Calculated properties

Q: What does HSE06 give for a neutral Ge-on-P antisite in a sheet of MnP2GeSe6 (30-atom cell)?
A: The CBM depth below vacuum is 5.47 eV.